SrGaAlS4 in P4/nbm, #125
functional: r²SCAN
rms displacement along one axis at 298 K (Sr): 0.115 Å
rms displacement along one axis at 298 K (Ga): 0.099 Å
rms displacement along one axis at 298 K (Al): 0.096 Å
rms displacement along one axis at 298 K (S): 0.102 Å